ZrNi3Ge2 (space group P63/mmc), (10-10) surface, 10.3 Å film
functional: r2SCAN+rVV10
D(E) averaged from about 0.2 eV below to about 0.2 eV above EF: 0.702 states/eV per atom

orthorhombic Zn6MnMg (space group Amm2)
functional: AM05
D(E) averaged from about 0.2 eV below to about 0.2 eV above EF: 0.362 states/eV per atom
electron spin polarization in an energy window around EF: -26.07 %
max. atomic spin moment ms: 2.898 Bohr magnetons

monoclinic CoZr2Ge(100) surface (space group P2_1/m), film 10.1 angstroms in thickness
functional: HISS
D(E) averaged from about 0.2 eV below to about 0.2 eV above EF: 0.475 states/eV per atom

Ni3Si4 (space group C2/m), (001) surface, 17.9 Å film
functional: r2SCAN+rVV10
D(E) averaged from about 0.2 eV below to about 0.2 eV above EF: 0.287 states/eV per atom

tetragonal NiScC2(100) surface (space group P4/nmm), film 10.0 angstroms in thickness
functional: HSE06
D(E) averaged from about 0.2 eV below to about 0.2 eV above EF: 0.324 states/eV per atom

tetragonal CdNaK2F6(100) surface (space group I4/m), film 12.0 angstroms in thickness
functional: PBEsol
remark: doubtful: the average over energy may be far from the value at the Fermi level itself, and can even change the other way
D(E) averaged from about 0.2 eV below to about 0.2 eV above EF: 1.171 states/eV per atom

tetragonal Cu2MoTi5 (space group I4/mmm)
functional: r2SCAN
D(E) averaged from about 0.2 eV below to about 0.2 eV above EF: 1.258 states/eV per atom

tetragonal GaRu5Ti4(110) surface (space group P4/mmm), film 6.5 angstroms in thickness
functional: HSE12s
D(E) averaged from about 0.2 eV below to about 0.2 eV above EF: 0.547 states/eV per atom

monoclinic TaHfTiSe6 (space group Cm), freestanding sheet, layer count 2
functional: LDA
D(E) averaged from about 0.2 eV below to about 0.2 eV above EF: 0.439 states/eV per atom

tetragonal ZnPtTi4 (space group P4/mmm)
functional: PBEsol
D(E) averaged from about 0.2 eV below to about 0.2 eV above EF: 0.722 states/eV per atom
Voigt–Reuss–Hill shear modulus: 64.32 GPa
Young's modulus E in the Hill approximation: 168.0 GPa
second-order elastic constant C11: 207.5 GPa
second-order elastic constant C12: 120.5 GPa
second-order elastic constant C13: 122.0 GPa

TiNb2Mo3 (space group Amm2), (010) surface, 9.1 Å film
functional: PBEsol
D(E) averaged from about 0.2 eV below to about 0.2 eV above EF: 1.044 states/eV per atom

orthorhombic CoTa5(100) surface (space group Cmmm), film 9.1 angstroms in thickness
functional: r2SCAN
D(E) averaged from about 0.2 eV below to about 0.2 eV above EF: 0.888 states/eV per atom

tetragonal BiYLa(100) surface (space group P4/nmm), film 6.9 angstroms in thickness
functional: LDA
D(E) averaged from about 0.2 eV below to about 0.2 eV above EF: 1.713 states/eV per atom

Ga2AuBa, slab cut parallel to the (11-20) plane, thickness t ≈ 9 Å (ordered-cell indices), Al substitution at the outermost Ga sites
functional: r2SCAN
D(E) averaged from about 0.2 eV below to about 0.2 eV above EF: 0.523 states/eV per atom

monoclinic Sc6GeS5(010) surface (space group C2/m), film 16.5 angstroms in thickness
functional: r2SCAN
D(E) averaged from about 0.2 eV below to about 0.2 eV above EF: 0.495 states/eV per atom

hexagonal GaNiPtSc(10-10) surface (space group P6_3mc), film 7.2 angstroms in thickness
functional: HISS+SOC
D(E) averaged from about 0.2 eV below to about 0.2 eV above EF: 0.441 states/eV per atom

tetragonal ZnAg4Ca5(101) surface (space group P4/mmm), film 7.2 angstroms in thickness
functional: HSE06
D(E) averaged from about 0.2 eV below to about 0.2 eV above EF: 0.473 states/eV per atom

tetragonal In3HfSc2(101) surface (space group P4/mmm), film 12.2 angstroms in thickness
functional: r2SCAN+D3(BJ)-ATM
D(E) averaged from about 0.2 eV below to about 0.2 eV above EF: 0.780 states/eV per atom

cubic SnInZn(110) surface (space group F-43m), film 4.6 angstroms in thickness
functional: HSE06
remark: doubtful
D(E) averaged from about 0.2 eV below to about 0.2 eV above EF: 0.459 states/eV per atom

tetragonal Ir8Mg(100) surface (space group I4/mmm), film 8.2 angstroms in thickness
functional: MVS
D(E) averaged from about 0.2 eV below to about 0.2 eV above EF: 1.079 states/eV per atom

La3Rh2PtSn3 (space group P-62m)
functional: r2SCAN+SOC
D(E) averaged from about 0.2 eV below to about 0.2 eV above EF: 0.554 states/eV per atom

orthorhombic Cu2AsSe2S(010) surface (space group Cmc2_1), film 11.0 angstroms in thickness
functional: HSE06
D(E) averaged from about 0.2 eV below to about 0.2 eV above EF: 0.435 states/eV per atom

orthorhombic Bi3Sr2(001) surface (space group Pnna), film 9.9 angstroms in thickness
functional: PBEsol
D(E) averaged from about 0.2 eV below to about 0.2 eV above EF: 0.506 states/eV per atom

PdSc, slab cut parallel to the (110) plane, ca. 9 Å thick, outermost scandium exchanged for yttrium
functional: LDA
D(E) averaged from about 0.2 eV below to about 0.2 eV above EF: 0.808 states/eV per atom